DFT results

compound  case  theory  remark  result
V_O at the 180° domain wall parallel to (010) in the polar orthorhombic Pca2₁ phase of HfO$_2$  with the tetragonal pattern reversed and the polar layers in register, which is locally Pbca, at +1% biaxial strain across the polar axis, charge +2, defect at (0.25, 0.75, 0.25) of the non-polar parent's cell, 3-fold O site, one defect per 53 Å² of wall, wall moving with oxygen crossing the cation plane  LDA on r2SCAN+rVV10 geometries  not checked against measurements; uncorrected for its images' field, which can attract the wall  E$_b$ (wall step through the defect, easier direction) 1.010 eV; barrier to the wall stepping through the defect in the less favourable direction 1.111 eV; overall activation energy for the domain wall to cross the defect, easier direction 1.143 eV; overall migration barrier of the domain wall past the defect in the harder direction 1.143 eV
phosphorus substituting for nitrogen at the 180-degree domain wall on (10-10) in wurtzite AlN  inversion domain boundary of zigzag IDB* type, charge state 0, wall area per defect 185 Å², wall advancing as a flat plane  r2SCAN+rVV10  not checked against measurements  E$_b$ (wall step through the defect, easier direction) 5.928 eV; barrier to the wall stepping through the defect in the less favourable direction 6.002 eV; overall activation energy for the domain wall to cross the defect, easier direction 6.084 eV; overall migration barrier of the domain wall past the defect in the harder direction 6.124 eV; total barrier to moving the same area of domain wall with no defect present 6.034 eV
gadolinium substituting for aluminum at the 180-degree domain wall on (10-10) in wurtzite AlN  inversion domain boundary of zigzag IDB* type, charge state 0, wall area per defect 185 Å², wall advancing as a flat plane  r2SCAN on r2SCAN+rVV10 geometries  not checked against measurements  E$_b$ (wall step through the defect, easier direction) 5.979 eV; barrier to the wall stepping through the defect in the less favourable direction 6.116 eV; overall activation energy for the domain wall to cross the defect, easier direction 6.091 eV; overall migration barrier of the domain wall past the defect in the harder direction 6.135 eV; total barrier to moving the same area of domain wall with no defect present 6.017 eV
beryllium substituting for gallium at the 180-degree domain wall on (21-30) in wurtzite GaN  IDB* inversion domain boundary, kinks every 2½ unit cells, wall step by motion of these kinks, defect charge -1, 1 defect per 87 Å² of wall  r2SCAN on r2SCAN+rVV10 geometries  not checked against measurements; uncorrected for its images' field, which can attract the wall  E$_b$ (wall step through the defect, easier direction) 1.086 eV; barrier to the wall stepping through the defect in the less favourable direction 1.087 eV; overall activation energy for the domain wall to cross the defect, easier direction 1.279 eV; overall migration barrier of the domain wall past the defect in the harder direction 1.279 eV
Y in place of Hf paired with a vacancy of O at the 180° domain wall on (110) in polar orthorhombic (Pca21) Hf0.5Zr0.5O2  with the tetragonal pattern reversed and the polar layers in register, cations ordered in planes that alternate along c, charge +1, defect at (0, 0, 0) and (0.25, -0.25, 0.25) of the non-polar parent's cell, 3-fold O site, one defect per 74 Å² of wall, wall moving with oxygen crossing the cation plane  r2SCAN on r2SCAN+rVV10 geometries  not checked against measurements; depends on the cell's width; a lower path may be missing; an upper bound; uncorrected for its images' field, which can attract the wall  E$_b$ (wall step through the defect, easier direction) 0.204 eV; barrier to the wall stepping through the defect in the less favourable direction 1.120 eV; overall activation energy for the domain wall to cross the defect, easier direction 1.278 eV; overall migration barrier of the domain wall past the defect in the harder direction 1.278 eV
N impurity replacing O at the 180° DW on (010) in the polar o-phase (Pca2_1) of HfO$_2$  with the tetragonal pattern kept and the polar layers in register, at +1% biaxial strain across the polar axis, charge -1, defect at (0.25, 0.75, 0.25) of the non-polar parent's cell, 3-fold O site, one defect per 53 Å² of wall, wall moving with oxygen staying in its cation tetrahedron  HSE06 on r2SCAN+rVV10 geometries  not checked against measurements; uncorrected for its images' field, which can attract the wall  E$_b$ (wall step through the defect, easier direction) 0.059 eV; barrier to the wall stepping through the defect in the less favourable direction 0.069 eV; overall activation energy for the domain wall to cross the defect, easier direction 0.450 eV; overall migration barrier of the domain wall past the defect in the harder direction 0.450 eV